DFT results

low-density amorphous InGaZnO4 (5.24 g/cm³), In atom (bonded to 6 O; 2.68 Å from the defect) at interstitial H (charge +1; as a hydroxyl; nearest metals In at 2.6 Å, In at 2.7 Å, In at 2.7 Å, Zn at 2.7 Å and Zn at 3.6 Å) by DFT (r2SCAN) (remark: not checked against measurements; a learned potential made the glass; without the cell's charged background, about 0.2 eV higher per unit of positive charge; with the core hole its sign may differ) → In 1s XPS binding energy shift (initial-state approximation) referenced to the mean of all In sites in the defect-free film 0.16 eV, change in the atom's initial-state In 1s binding energy on introducing the defect 0.45 eV
ZrO2 glass, one H2O molecule, lowest-energy solute site in one amorphous cell, centred 1.95 Å from the nearest atom of the solute-free host, minimum solute–host separation r(H–O) = 1.36 Å by r2SCAN on r2SCAN+rVV10 geometries (remark: not checked against measurements; a learned potential made the glass; bonds of the glass change; for the intact gas, which may also react with the glass) → incorporation energy E_inc (free-gas reference, negative means bound) -0.03 eV
amorphous SiO2 with 4.1 OH per nm², reaction O-H* + TaCl5 → O-TaCl4* + HCl at a full inhibitor layer of (dimethylamino)trimethylsilane (bound by SiMe3(NMe2) + H* → SiC3H9* + C2H7N; 2.8 per nm²), less one molecule per cell,, 1.45 nm² cell by r2SCAN+rVV10 (remark: one patch of a glass that a learned potential made; the slab has a lower form) → qB(reacting O, TS) from Bader charge analysis -1.44 e, qB(reacting H, TS) from Bader charge analysis 0.53 e, qB(reacting Ta, TS) from Bader charge analysis 2.69 e, qB(reacting Cl, TS) from Bader charge analysis -0.51 e
layered hexagonal phase of AlN with a lutetium cation fraction of 33.3%, constrained to stay flat, in-plane lattice fixed to that of wurtzite (0001) at +1% biaxial strain, one Al32Lu16N48 special quasirandom structure by DFT (LDA) (remark: not checked against measurements) → total energy difference with respect to the wurtzite-phase film 221.2 meV per formula unit
(CH3)2AlCl adsorbed on unterminated NiO(100), intact molecule, surface coverage 0.73 nm^-2 by r2SCAN+rVV10 (remark: no Hubbard U) → shortest Al-Ni bond length between adsorbate and surface 2.62 Å, shortest Cl-Ni bond length between adsorbate and surface 2.45 Å, shortest C-Ni bond length between adsorbate and surface 2.35 Å, shortest Al-O bond length between adsorbate and surface 1.82 Å, largest change in Al-Cl bond length on adsorption 0.102 Å, largest change in Al-C bond length on adsorption 0.064 Å
acetylacetonate adsorbed on Ru(10-15), 1.35 nm² cell, acac: acetylacetonate by RPBE//rev-vdW-DF2 (remark: not checked against measurements) → coverage-dependent average formation energy per adsorbate, θ = 0.7 nm⁻², relative to CH4, H2O and H2 in the gas phase 5.17 eV, coverage-dependent average formation energy per adsorbate, θ = 1.5 nm⁻², relative to CH4, H2O and H2 in the gas phase 5.30 eV, coverage-dependent average formation energy per adsorbate, θ = 2.2 nm⁻², relative to CH4, H2O and H2 in the gas phase 5.75 eV, coverage-dependent average formation energy per adsorbate, θ = 3.0 nm⁻², relative to CH4, H2O and H2 in the gas phase 5.98 eV, coverage-dependent average formation energy per adsorbate, θ = 4.4 nm⁻², relative to CH4, H2O and H2 in the gas phase 6.76 eV
acac adsorbed on Mo(321), acac: acetylacetonate by r2SCAN+rVV10//rev-vdW-DF2 (remark: the same calculation in rev-vdW-DF2 missed its lab check) → reaction energy to form it from the gases CH4, H2O and H2 2.22 eV
nitrogen substituting for oxygen in amorphous gallium zinc oxide with Ga:Zn = 1:5, charge 0, with N bonded to Ga at 1.91 Å, Zn at 1.97 Å, Zn at 1.99 Å, Zn at 2.17 Å by DFT (r2SCAN) (remark: a learned potential made the glass) → AIM charge q(N) of that atom -1.25 e